Calculated properties

Ba3 Sn2 Zn2 in C2/m, neutral vacant Zn site, relative to the pure elements, supercell of 28 atoms
functional: PET-OMAD-S (machine-learned potential)
defect formation energy: 0.5 eV

Hg1 Mg3 Te6 Zn2 in P3m1, neutral vacant Te site (site 3 of 6), relative to the pure elements, supercell of 36 atoms
functional: N12
defect formation energy: 3.1 eV

HfNbInC in P-3m1, neutral C vacancy (next to 6 Nb), 32-atom cell, from the pure elements
functional: HSE06
remark: doubtful: it includes the strain energy of another functional's geometry
defect formation energy: 3.3 eV

Al2 Pt3 Sc1 in P6$_3$/mmc, neutral Pt-on-Sc antisite defect, relative to the pure elements, supercell of 48 atoms
functional: LDA
remark: doubtful: it includes the strain energy of another functional's geometry
defect formation energy: 3.4 eV

C2 Hf1 Ti3 in P$\bar{3}$m1, neutral Ti-on-Hf antisite defect, relative to the pure elements, supercell of 36 atoms
functional: r²SCAN
defect formation energy: 0.1 eV

Fe1 Ni2 Pt1 in P4/mmm, neutral vacant Pt site, relative to the pure elements, supercell of 32 atoms
functional: MACE-MPA-0 (machine-learned potential)
defect formation energy: 2.2 eV

Ga4PAs3 in P-4m2, neutral Ga-on-As antisite (site 2 of 2), 32-atom cell, from the pure elements
functional: r²SCAN
remark: doubtful
defect formation energy: 2.1 eV

Mn1 Rh1 Sn1 Ti1 in F$\bar{4}$3m, neutral vacant Ti site, relative to the pure elements, supercell of 32 atoms
functional: GGA-PBEsol
defect formation energy: 3.3 eV

Ni6 Pt1 Sn1 in P$\bar{6}$m2, neutral vacant Ni site (site 1 of 2), relative to the pure elements, supercell of 24 atoms
functional: r²SCAN+rVV10
remark: doubtful: it includes the strain energy of another functional's geometry
defect formation energy: 1.1 eV

C1 Rh1 V2 in P6$_3$/mmc, neutral Rh-on-vanadium antisite defect, relative to the pure elements, supercell of 32 atoms
functional: r²SCAN+SOC
remark: doubtful: it includes the strain energy of another functional's geometry
defect formation energy: 1.7 eV

Ag6 Ca1 Y2 in P6/mmm, neutral vacant Y site, relative to the pure elements, supercell of 27 atoms
functional: HSE06
remark: doubtful: it includes the strain energy of another functional's geometry
defect formation energy: 2.3 eV

Co1 I3 in C2/m, neutral vacant Co site, 32-atom supercell, I-rich conditions
functional: PET-OMat-S (machine-learned potential)
remark: doubtful: it includes the strain energy of another functional's geometry
defect formation energy: 0.6 eV

V2W in I4/mmm, neutral W vacancy, 27-atom cell, V-rich
functional: GGA-PBEsol
defect formation energy: 3.3 eV

Ag1 Cd3 P1 S6 in Cc, neutral Li interstitial, relative to the pure elements, supercell of 44 atoms
functional: r²SCAN+D4
defect formation energy: -0.5 eV

MgHfRh4Zn2 in P4/mmm, neutral Hf-on-Rh antisite, 32-atom cell, from the pure elements
functional: SevenNet-l3i5 (machine-learned potential)
defect formation energy: 1.2 eV

Hf1 Sc2 Ti1 Zr4 in P4/mmm, neutral O interstitial, relative to the pure elements, supercell of 32 atoms
functional: HSE06
remark: doubtful: it includes the strain energy of another functional's geometry
defect formation energy: -6.1 eV